TiN(111) terminated by a full O overlayer where the next N plane would sit, with one H per three O, reaction Ru(dmbd)(CO)3 → Ru(dmbd)(CO)2* + CO (Ru(dmbd)(CO)3 = tricarbonyl(2,3-dimethylbutadiene)ruthenium), 0.93 nm² cell; RPBE//r²SCAN+rVV10 (remark: not checked against measurements); reaction energy (from the separated reactants to the separated products): 2.66 eV
Si(100)-(2×1), with one H on each dimer atom, carrying the product of Si-H* + Ru(tmm)(CO)3 → Si-Ru(CO)3(tmm·H)*, H2 adsorbed, 1.18 nm² cell, gas at 10 Pa; transition-state theory on rev-vdW-DF2//r²SCAN+rVV10 (remark: not checked against measurements; the precursor's own reaction is doubtful); log10 of the equilibrium fractional coverage by the intact molecule, ignoring reactions (250 °C): -7.1
bare Ru(0001) versus amorphous Al2O3 with 7.2 F per nm², initial uptake of tricarbonyl(2,3-dimethylbutadiene)ruthenium with no inhibitor, precursor at 10 Pa; transition-state theory on r²SCAN+rVV10 (no better than guessing on published processes) (remark: this method missed its lab check on sticking probabilities; first steps on ideal surfaces, not a film's selectivity; one patch of a glass that a learned potential made; the slab has a lower form; this approach missed its lab check on selectivity; uptake on Ru(0001) may be too high); log10 of the uptake rate on Ru(0001) over that on fluorinated Al2O3 (150 °C): 9.4; log10 of the uptake rate on Ru(0001) over that on fluorinated Al2O3 (250 °C): 8.6; log10 of the uptake rate on Ru(0001) over that on fluorinated Al2O3 (350 °C): 8.0
wurtzite CoO(0001) with 5.7 bridging OH per nm² (a model of cobalt's native oxide), reaction O-H* + MoO2Cl2 → O-MoO2Cl* + HCl at a full inhibitor layer of aniline (bound by aniline + OH* → C6H6N* + H2O; 3.6 per nm²), less one molecule per cell,, 1.40 nm² cell; r²SCAN+rVV10 (remark: the reference layer relaxed to a lower form); reacting H-Cl distance at the transition state: 1.68 Å; reacting Mo-O distance at the transition state: 1.89 Å; reacting O-H distance at the transition state: 1.10 Å; reacting Mo-Cl distance at the transition state: 3.35 Å